| Formula | Case | Theory | Remark | ⁶⁷Zn quadrupolar coupling constant C_Q [MHz] |
|---|---|---|---|---|
| reduced-density amorphous InGaZnO4 (ρ = 5.53 g cm⁻³) | Zn atom (bonded to 4 O at 1.92 to 2.03 Å), pristine structure from quench run 8 | r2SCAN with semicore states | such values missed their lab check; a learned potential made the glass | 9.1 |